Within r2SCAN, the Mg-Ir-Ag compound Mg4IrAg2 in R-3m, No. 166 is found to have an EFG Vzz (Ag) of -1.95 ×10²¹ V/m² and a quadrupole asymmetry parameter for silver of 0.00.

Within r2SCAN, NaCl-type TbSe is found to have a Tb 5d orbital occupancy per atom of 2.3, a Se 4p orbital occupancy per atom of 4.5 and a DOS-weighted average of E − EF over occupied Se 4p states of -5.28 eV.

Within r2SCAN+rVV10, LaSe2F in Pm is found to have a VB1–VB2 splitting of 0.92 eV.

thallium barium ruthenium oxide (TlBa2RuO6) in C2/m, No. 12 was studied in r2SCAN, where its ΔE to next VB (same spin) equals 0.00 eV.